DFT results

According to PBE0@PBE, a two-dimensional (2D) nanosheet of Mo1 O2 has an electron affinity of 4.90 eV. According to HSE06, a sheet of Sb4S3SeTe2 (remark: doubtful) has an electron affinity of 4.38 eV. According to HSE06, a two-dimensional (2D) nanosheet of O1 Pb1 (biaxially strained in plane by -0.5%) has an electron affinity of 1.76 eV. At the PBE level, a two-dimensional (2D) nanosheet of Ge1 Sb2 Te4 (remark: doubtful) shows an electron affinity of 4.81 eV. At the optB88-vdW level, a two-dimensional (2D) nanosheet of S1 Se1 Sn1 (remark: doubtful) shows an electron affinity of 5.62 eV. At the LDA level, a two-dimensional (2D) nanosheet of Hf1 Se2 (biaxially strained in plane by +1.6%) shows an electron affinity of 5.20 eV. At the HSE06@PBE level, a two-dimensional (2D) nanosheet of Ge1 Se1 shows an electron affinity of 3.14 eV. At the PBE level, a sheet of MoW3S2Se6 (+1% biaxial strain in its plane) (remark: doubtful) shows an electron affinity of 3.90 eV. At the WC level, a two-dimensional (2D) nanosheet of Ge1 Sc2 Te4 shows an electron affinity of 4.54 eV. According to PBE, a two-dimensional (2D) nanosheet of ordered SnS0.5Se0.5 (remark: doubtful) has an electron affinity of 3.35 eV. At the LAK level, a sheet of WSeS (remark: doubtful) shows an electron affinity of 3.53 eV. According to revPBE, a two-dimensional (2D) nanosheet of ordered AlSe0.5S0.5 (remark: doubtful) has an electron affinity of 3.90 eV. At the PBEsol level, a two-dimensional (2D) nanosheet of Ge1 Sb4 Sn1 Te8 (remark: doubtful) shows an electron affinity of 4.95 eV. At the HSE06@PBE level, a sheet of WTe2 (+1.5% uniaxial strain along a shortest lattice vector) shows an electron affinity of 3.22 eV. At the PBEsol level, a sheet of Zr2S3Se shows an electron affinity of 5.74 eV. According to PBEsol, a two-dimensional (2D) nanosheet of Ca1 Cl2 (uniaxial strain ε_yy = +3%, y in-plane and ⊥ shortest lattice vector) has an electron affinity of 2.38 eV. At the HSE06 level, a two-dimensional (2D) nanosheet of Hf1 S1 Se1 shows an electron affinity of 4.95 eV. According to PBE+U, a two-dimensional (2D) nanosheet of As1 Cl1 Mg1 Zn1 (biaxially strained in plane by +1%) (remark: doubtful) has an electron affinity of 3.91 eV. According to HSE06, a two-dimensional (2D) nanosheet of Ga1 Te1 (lattice fixed to that of GaSe) has an electron affinity of 3.27 eV. According to PBE, a two-dimensional (2D) nanosheet of ordered Cd0.5Hg0.5Br2 (uniaxial strain ε_yy = +1.6%, y in-plane and ⊥ shortest lattice vector) has an electron affinity of 4.92 eV. At the LDA level, a two-dimensional (2D) nanosheet of O3 Pb1 Ti1 (remark: doubtful) shows an electron affinity of 2.44 eV. At the RPBE+SOC level, a two-dimensional (2D) nanosheet of ordered Hf0.75Zr0.25Se2 shows an electron affinity of 4.91 eV. At the PBEsol level, a two-dimensional (2D) nanosheet of ordered In0.5Ga0.5Se (remark: doubtful) shows an electron affinity of 4.50 eV. At the PW91 level, a two-dimensional (2D) nanosheet of ordered WSe1.5S0.5 (biaxially strained in plane by +0.5%) (remark: doubtful) shows an electron affinity of 3.63 eV. According to r2SCAN, a two-dimensional (2D) nanosheet of Bi2 Mn1 Te4 has an electron affinity of 4.00 eV. At the r2SCAN level, a sheet of ScSbSe2Te (remark: doubtful) shows an electron affinity of 4.07 eV. At the RPBE level, a two-dimensional (2D) nanosheet of In2 O5 Zn2 shows an electron affinity of 6.26 eV. According to rSCAN, a two-dimensional (2D) nanosheet of S2 W1 (biaxially strained in plane by +2%) has an electron affinity of 4.44 eV. At the LDA level, a sheet of Sn2SSe3 (remark: doubtful) shows an electron affinity of 5.44 eV. According to PBE+D3(BJ), a sheet of Sb2Te3 (-1.5% biaxial strain in its plane) has an electron affinity of 3.87 eV. According to LDA, a two-dimensional (2D) nanosheet of O2 Pb1 Sn1 has an electron affinity of 2.50 eV. At the PBE level, a two-dimensional (2D) nanosheet of In1 Sb1 Se1 Te2 (remark: doubtful) shows an electron affinity of 5.10 eV.